HSE06+D3 predicts that TiOBr2 (space group Imm2) has a calculated band gap Eg of 2.69 eV.